First-principles data

Compound; Symmetry; Functional; Remark; Formation energy from the elements [eV per atom]
tetragonal Mg5PdSn; P4/mmm; PET-OMat-S (machine-learned potential); -; -0.32
tetragonal Sr2CaBN3; P4/mmm; rSCAN; -; -1.13
NbTiWSi6; P2; SCAN; doubtful: it includes the strain energy of another functional's geometry; -0.42
cubic Ca3SbBr3; Pm-3m; DFT (PBEsol); -; -1.79
orthorhombic Pd4Si; Cmmm; vdW-DF; -; -0.37
cubic ordered Mg0.75Cd0.25PtIn; P-43m; DFT (PBEsol); -; -0.51
ZrWIr6; P-6m2; DFT (r2SCAN); -; -0.58
tetragonal ZrNb2Si2; P4/mbm; BEEF-vdW; -; -0.74
tetragonal ordered Sr0.5Ca0.5RuGe; P4mm; DFT (PBEsol); -; -0.51
ReIr5; Cmmm; DFT (PBEsol); -; -0.11
rhombohedral RbOsF6; R-3; DFT (r2SCAN); -; -2.42
LaCoNiAs2; I-4m2; DFT (PBEsol); -; -0.81